Simulation summary

r2SCAN+rVV10 gives restructured a-Si3N4 with NH2 and NH groups after adsorption of 3.4 HCl molecules per nm² (1.16 nm^2 surface supercell) (remark: a rebuilt layer, which a real surface needn't reach; from a provisional projection; one patch of a glass that a learned potential made) an ICOHP before modification, averaged over the intact back bonds between Si and lifted surface N bound to 1 added H of -7.52 eV and a mean post-modification ICOHP of the unbroken back bonds to silicon for a lifted surface nitrogen atom bonded to 1 of the added hydrogen atoms of -8.70 eV.

r2SCAN+rVV10 predicts that initially clean, siloxane-capped alpha-quartz SiO2(0001) after adsorption of 2.8 × 10¹⁴ HBr molecules/cm² (1.44 nm^2 surface supercell) (remark: a rebuilt layer, which a real surface needn't reach; from a provisional projection) has a baseline mean ICOHP per surviving O–Si back bond, prior to modification, surface O that goes on to bond 1 added H of -8.97 eV and an ICOHP_avg,after of retained O–Si back bonds for surface O coordinated by 1 added H of -9.32 eV.

r2SCAN+rVV10 gives (2×1) Si(100) with H on every dimer atom, one each, after 0.8 nm⁻² of the H is displaced by I (1.18 nm^2 surface supercell) (remark: from a provisional projection) an initial mean ICOHP of intact Si–Si backbonds, surface Si later bonded to 1 added I of -5.35 eV and a bond-averaged ICOHP for intact back bonds from surface Si with 1 added I to neighboring Si, after modification of -5.32 eV.

r2SCAN+rVV10 predicts that initially clean NiSi(010) (Pnma setting, b the shortest axis) after adsorption of 10.6 Cl/nm² (1.13 nm^2 surface supercell) (remark: a rebuilt layer, which a real surface needn't reach; from a provisional projection; the starting surface has a lower form) has a baseline mean ICOHP per surviving Ni–Si back bond, prior to modification, surface Ni that goes on to bond 1 added Cl of -2.14 eV and an ICOHP_avg,after of retained Ni–Si back bonds for surface Ni coordinated by 1 added Cl of -2.63 eV.

r2SCAN+rVV10 gives 4H-SiC(0001), with one H on each top Si atom, after adsorbing 12.2 H per nm² (0.98 nm^2 surface supercell) (remark: a rebuilt layer, which a real surface needn't reach; from a provisional projection; on the hexagonally stacked one of this polytype's two terraces) an ICOHP before modification, averaged over the intact back bonds between Si and lifted surface C bound to 1 added H of -7.02 eV and a mean post-modification ICOHP of the unbroken back bonds to silicon for a lifted surface carbon atom bonded to 1 of the added hydrogen atoms of -7.16 eV.

r2SCAN+rVV10 predicts that a rearranged form of bare C54-TiSi2(001), after adsorbing 7.7 H per nm² (1.57 nm^2 surface supercell) (remark: a rebuilt layer, which a real surface needn't reach; from a provisional projection) has a baseline mean ICOHP per surviving Ti–Si back bond, prior to modification, surface Ti that goes on to bond 1 added H of -1.95 eV and an ICOHP_avg,after of retained Ti–Si back bonds for surface Ti coordinated by 1 added H of -1.63 eV.